Computed values

Task: estimate the PBEsol result for the (10-10) surface of Sc2Pd4ZnIn (R-3m) (6.5 Å film).
Answer: surface energy 1.55 J/m²

Q: What does PBEsol give for the (010) surface of Ag₃GaAl₂ (Pmmn, orthorhombic) (4.4 Å thick film)?
A: The surface energy is 1.21 J/m².

Task: estimate the r2SCAN result for the (101) surface of GdFe₂B₂ (I4/mmm, tetragonal) (10.0 Å thick film) (remark: doubtful: this method may have relaxed the cell to another structure than the given one).
Answer: surface energy 2.22 J/m²

Q: What does PET-OMAD-S (machine-learned potential) give for the (110) surface of Ti2TaBi (P4/mmm) (9.8 Å film)?
A: The surface energy is 1.29 J/m².

Task: estimate the HSE06 result for the (001) surface of PbVO₃Cl (Pnma, orthorhombic) (7.1 Å thick film).
Answer: surface energy 0.19 J/m²

Q: What does vdW-DF2 give for the (100) surface of Cu₈P (I4/mmm, tetragonal) (15.1 Å thick film) (remark: doubtful: it includes the strain energy of another functional's geometry)?
A: The surface energy is 1.10 J/m².

Q: What does HISS give for the (11-20) surface of NaIrS2 (P-3m1) (7.3 Å film) (remark: doubtful: it includes the strain energy of another functional's geometry)?
A: The surface energy is 1.33 J/m².

Task: estimate the PBEsol result for the (110) surface of scrutinyite-type SnO₂ (3.7 Å thick film).
Answer: surface energy 1.15 J/m²

Task: estimate the MACE-MPA-0 (machine-learned potential) result for the (101) surface of BaCaGa (P4/nmm) (12.9 Å film).
Answer: surface energy 0.42 J/m²

Q: What does optPBE-vdW give for the (110) surface of BaCuSn (C2/m, monoclinic) (16.6 Å thick film)?
A: The surface energy is 0.78 J/m².

Q: What does PET-MAD-S 1.6 (machine-learned potential) give for the (001) surface of Ru₂GeSi (P2₁, monoclinic) (14.3 Å thick film)?
A: The surface energy is 2.34 J/m².

Task: estimate the PBEsol result for the (110) surface of Cu₃AsTe₄ (Pmn2₁, orthorhombic) (10.9 Å thick film).
Answer: surface energy 0.35 J/m²